LDA run on sodium tetrachloroindate in I-4 (remark: without LO-TO splitting) finished: highest-frequency Γ mode without LO–TO splitting = 327 cm^-1
r2SCAN+D3(BJ)-ATM run on AgBr6LiSn2 in R3, cell parameters taken from NaLiSn2Br6 (remark: without LO-TO splitting) finished: highest-frequency Γ mode without LO–TO splitting = 215 cm^-1
r2SCAN+rVV10 run on Ge3Sb2SeTe5 in R3m (remark: without LO-TO splitting) finished: highest-frequency Γ mode without LO–TO splitting = 200 cm^-1
r2SCAN run on HfTi2PtS8 in C2/m (remark: without LO-TO splitting) finished: highest-frequency Γ mode without LO–TO splitting = 353 cm^-1